Computed values

According to WC, Ba1 Br1 F1 N2 Sr3 in P2/m (remark: doubtful: it includes the strain energy of another functional's geometry) has an energy of mixing from Ba4N2FBr and Sr4N2FBr in the R-3m structure of 11.70 meV/atom. According to WC, Ba3 Br1 F1 N2 Sr1 in Pm (remark: doubtful: it includes the strain energy of another functional's geometry) has an energy of mixing from Ba4N2FBr and Sr4N2FBr in the R-3m structure of 8.941 meV/atom.